Calculated properties

Crystal; System; Theory; Remark; Result
O interstitial at SiO2/polar Al0.25Ga0.75N interfaces; 2.4 Å into the Al0.25Ga0.75N from interface 2, the N face, (000-1), of Al0.25Ga0.75N against SiO2, bonded to 2 Al + 2 Ga at charge +2, bonded to 2 Al + 1 Ga at charge -2; TASK; "one site in one model; includes a wider rearrangement of the stack; not converged with the cell's size; an unsure charge correction; the same calculation in HSE06 missed its lab check"; (0/-2) charge transition level above the VBM of Al0.25Ga0.75N 1.75 eV
interstitial H in the near-interface region of the Al2O3/Al0.25Ga0.75N(0001) system; 5.0 Å into the Al0.25Ga0.75N from interface 2, the N face, (000-1), of Al0.25Ga0.75N against Al2O3, bonded to 1 N at charge +1, bonded to 1 Al + 2 Ga at charge -1; r2SCAN; "one site in one model; a metastable level in HSE06; the same calculation in HSE06 missed its lab check"; (0/-1) charge transition level above the VBM of Al0.25Ga0.75N 1.55 eV
N vacancy plus H close to the interface between Si3N4 and a polar face of Al0.25Ga0.75N; 1.2 Å into the amorphous Si3N4 from interface 1, the metal face, (0001), of Al0.25Ga0.75N against Si3N4; HSE06; "one site in one model; the passivant doesn't stay bonded at the defect; its depth differs with its charge; this method missed its lab check"; (+2/0) charge transition level above the VBM of Al0.25Ga0.75N 2.27 eV